| Crystal | Space group | Method | Frequency of the lowest Γ-point optical mode (negative values denote imaginary frequencies) [1/cm] |
|---|---|---|---|
| tetragonal LaFe2SiP | I4mm | PBEsol | 151.6 |